| crystal | symmetry | case | functional | remark | result |
|---|---|---|---|---|---|
| monoclinic HfO2 | P21/c | Lu on Hf's site next to Si on Hf's site, charge 0, spin 1/2, about C1 symmetry, nucleus: Hf with 7 O at 2.02 to 2.27 Å, 2.12 Å from the atom with the most spin | r²SCAN on HSE06 geometries | a lower, rearranged state exists | spin density integrated over the atom's Voronoi cell -0.013 electrons |
| 4H-SiC | P6_3mc | platinum incorporated on the silicon sublattice, 4H polytype, charge +1, spin 1/2, on the hexagonal site of Si, about Cs symmetry, nucleus: Si with 4 C at 1.87 to 1.90 Å, 3.14 Å from the atom with the most spin | r²SCAN on HSE06 geometries | - | spin density integrated over the atom's Voronoi cell 0.016 electrons |
| Si | - | substitutional tin neighboring chromium at an interstitial site, charge +1, spin 5/2, about C2v symmetry, nucleus: Si with 4 Si at 2.32 to 2.36 Å, 4.83 Å from the atom with the most spin, mean of 2 alike | r²SCAN on HSE06 geometries | - | spin density integrated over the atom's Voronoi cell 0.013 electrons |
| Ge | - | substitutional mercury, at the measured lattice, charge 0, spin 1, about C3v symmetry, nucleus: Ge with 4 Ge at 2.44 to 2.46 Å, 4.01 Å from the atom with the most spin, mean of 6 alike | r²SCAN on HSE06 geometries | the ground state is unsure; probably depends on the cell's size; sensitive to the k-mesh | spin density integrated over the atom's Voronoi cell 0.033 electrons |
| α-Al2O3 | R-3c | interstitial Ru, charge +3, spin 1/2, about C1 symmetry, nucleus: Ru with 6 O at 1.93 to 2.07 Å and 1 Al at 2.26 Å, part of the defect and with the most spin | r²SCAN on HSE06 geometries | - | spin density integrated over the atom's Voronoi cell 0.781 electrons |
| m-ZrO2 | - | scandium incorporated on the zirconium sublattice neighboring tantalum incorporated on the zirconium sublattice, charge -1, spin 1/2, about C1 symmetry, nucleus: Zr with 7 O at 2.05 to 2.28 Å, 3.45 Å from the atom with the most spin | r²SCAN on HSE06 geometries | - | spin density integrated over the atom's Voronoi cell 0.017 electrons |
| hafnon (HfSiO4) | - | aluminum incorporated on the silicon sublattice neighboring a silicon-on-hafnium antisite defect, charge -2, spin 1/2, about C1 symmetry, nucleus: Hf with 8 O at 2.07 to 2.25 Å, 3.15 Å from the atom with the most spin | DD-PBE0 on HSE06 geometries | - | spin density integrated over the atom's Voronoi cell 0.002 electrons |
| bixbyite In2O3 | Ia-3 | Ru on In's site, charge +1, spin 1, on the In site with 6 O at a mean 2.18 Å, about Ci symmetry, nucleus: Ru with 6 O at 1.97 to 2.05 Å, part of the defect and with the most spin | DD-PBE0 on HSE06 geometries | - | spin density integrated over the atom's Voronoi cell 1.619 electrons |
| C | Fd-3m | substitutional iron, charge +1, spin 1/2, about D2d symmetry, nucleus: Fe with 4 C at 1.75 Å, part of the defect and with the most spin | DD-PBE0 on HSE06 geometries | - | spin density integrated over the atom's Voronoi cell 1.137 electrons |
| GaP | - | magnesium incorporated on the gallium sublattice neighboring zinc incorporated on the gallium sublattice, charge -1, spin 1/2, about Cs symmetry, nucleus: Ga with 4 P at 2.32 to 2.37 Å, 2.32 Å from the atom with the most spin, mean of 2 alike | PBEsol on HSE06 geometries | probably depends on the cell's size | spin density integrated over the atom's Voronoi cell 0.003 electrons |
| zinc-blende Si0.5Ge0.5 | - | gallium incorporated on the silicon sublattice neighboring a silicon vacancy, an ordered alloy, charge 0, spin 1/2, about C1 symmetry, nucleus: Ga with 4 Ge at 2.42 to 2.56 Å, part of the defect, 4.38 Å from the atom with the most spin | DD-PBE0 on HSE06 geometries | - | spin density integrated over the atom's Voronoi cell 0.003 electrons |
| AlN | - | boron incorporated on the aluminum sublattice neighboring yttrium incorporated on the aluminum sublattice, charge +1, spin 1/2, about Cs symmetry, nucleus: Al with 4 N at 1.85 to 1.91 Å, 1.91 Å from the atom with the most spin, mean of 2 alike | DD-PBE0 on HSE06 geometries | - | spin density integrated over the atom's Voronoi cell 0.000 electrons |
| ordered Hf0.5Zr0.5O2 | Pc | fluorine incorporated on the oxygen sublattice neighboring lanthanum incorporated on the hafnium sublattice, polar orthorhombic phase, Hf and Zr in alternate (001) planes, charge +1, spin 1/2, on the O site with 1 Hf and 2 Zr at a mean 2.11 Å, about C1 symmetry, nucleus: Hf with 7 O at 2.02 to 2.27 Å, 2.1 Å from the atom with the most spin | DD-PBE0 on HSE06 geometries | a lower, rearranged state exists | spin density integrated over the atom's Voronoi cell -0.012 electrons |
| cassiterite (SnO2) | - | cadmium incorporated on the tin sublattice, charge 0, spin 1, about D2h symmetry, nucleus: Sn with 6 O at 2.06 Å, 3.72 Å from the atom with the most spin, mean of 4 alike | PBEsol on HSE06 geometries | - | spin density integrated over the atom's Voronoi cell 0.000 electrons |
| A-La2O3 | - | nitrogen incorporated on the oxygen sublattice neighboring zirconium incorporated on the lanthanum sublattice, charge +3, spin 1/2, on the O site with 4 La at a mean 2.39 Å, about C1 symmetry, nucleus: La with 7 O at 2.31 to 2.94 Å and 1 N at 2.70 Å, 2.7 Å from the atom with the most spin | HSE | - | spin density integrated over the atom's Voronoi cell 0.021 electrons; s-projected spin magnetization within the atom's PAW sphere 0.001 electrons; p contribution to the site's PAW-sphere spin magnetisation 0.005 electrons; d-projected spin magnetization within the atom's PAW sphere 0.006 electrons; Nf↑ − Nf↓ in the atom's PAW sphere 0.004 electrons |
| alpha-quartz SiO2 | P3221 | Hf on Si's site next to Zr on Si's site, charge -1, spin 1/2, about C1 symmetry, nucleus: Zr with 4 O at 1.97 to 2.00 Å, part of the defect and with the most spin | PBEsol on HSE06 geometries | a lower, rearranged state exists | spin density integrated over the atom's Voronoi cell 0.414 electrons |